Computed values

r²SCAN run on NiSi2 (space group Fm-3m), interstitial F, most stable site, F next to 8 Si and 6 Ni finished: shortest fluorine-silicon distance = 2.35 Å, shortest fluorine-nickel distance = 2.75 Å, distance from F to the nearest ideal Si lattice site = 2.33 Å